Simulation summary

MnPtAl in P63/mmc by PBEsol+DMFT at 600 K with a fixed double counting → magnetic-ion contribution to the states at the poorer edge of the DMFT gap (0 if there is no gap or a wide band sets it) 0.00 %, average long-lived magnetic moment of the Mn atoms from DMFT 3.64 μ_B
rhombohedral PbSiF$_6$ in R$\bar{3}$, no. 148, (01$\bar{1}$2) face by r2SCAN meta-GGA → ionization potential (IP) 8.59 eV